First-principles data

IrIBr2 (space group C2/m) by r²SCAN+rVV10, averaged at 300 K => average effective mass of holes 1.20 m₀